## tetragonal NbNi (1 1 0) (space group No. 123), 7.6 Å film
HSE06 results
calculated band gap: 0.00 eV